Computed values

Task: estimate the PET-OMAD-S (machine-learned potential) result for monoclinic In4PbGe3Te4 (space group Pm, #6) (remark: doubtful: it includes the strain energy of another functional's geometry).
Answer: InGeTe–InPbTe mixing energy (R-3m endmembers as reference) -0.697 meV/atom